Calculated properties

- Pd₃Hg(213) surface (I4/mmm): r2SCAN workfunction 4.8 eV
- Sm3Pd2Ge3 (Cmcm), (010) surface: r2SCAN workfunction 3.3 eV
- Gd₃Rh₂Tl₃(101̄0) surface (P6̄2m): r2SCAN workfunction 3.7 eV
- ThCoBC(110) surface (P4/nmm), spin-unpolarized: r2SCAN workfunction 3.0 eV
- TaSn (Immm), (110) surface: r2SCAN workfunction 4.2 eV
- MoSi2-type Hf₂Cu(107) surface: r2SCAN workfunction 3.9 eV
- CdI2-type palladium ditelluride(0001) surface: rev-vdW-DF2 workfunction 4.9 eV
- BaSc₂O₂(103) surface (I4/mmm): r2SCAN+rVV10 workfunction 2.8 eV
- YScAl(112̄4) surface (P6₃/mmc): r2SCAN workfunction 3.4 eV
- beta-YAl3 (R-3m), (20-25) surface: r2SCAN workfunction 4.1 eV
- VNiB (Cmcm), (010) surface, no spin: r2SCAN workfunction 4.9 eV
- Ta₂Ge(111) surface (I4/mcm): r2SCAN workfunction 4.1 eV
- SrPdIn₂(130) surface (Cmcm): r2SCAN workfunction 3.5 eV
- NiAs-type ZrTe (P63/mmc), (10-11) surface: r2SCAN workfunction 3.5 eV
- NbTe₃(010) surface (Cmcm): r2SCAN+D4 workfunction 5.0 eV
- Zr₅CuSb₃(0001) surface (P6₃/mcm): r2SCAN workfunction 3.3 eV